interstitial H at the Σ3 (111)[1-10] symmetric tilt grain boundary in fluorite NiSi2 (one solute atom per 0.88 nm²) was studied in DFT (PBEsol) (remark: not checked against measurements), where its ground-state-site segregation energy from an interstitial site in bulk NiSi2 (negative if energetically favourable) equals -1.36 eV.
Within DFT (r2SCAN), interstitial F at the coincidence interface of Si-terminated NiSi2(111) with Ti-terminated TiN(111) (most stable interstitial site, one solute atom per 0.88 nm², matched at 7:12 surface cells, rotated by 10.9°, TiN strained by -2.8% and -2.8%) (remark: not checked against measurements; an idealized interface, with no sites tried inside the TiN) is found to have an energy change on segregation from an interstitial site in bulk NiSi2 (negative if energetically favourable) of -2.59 eV.